| crystal | space group | functional | electronic contribution to the dielectric constant from r2SCAN | experiment |
|---|---|---|---|---|
| wurtzite zinc sulfide | P6$_{3}$mc, hexagonal | r2SCAN meta-GGA | 5.38 | ZnS (phase not stated): electronic permittivity 5.2 (optical dielectric constant) |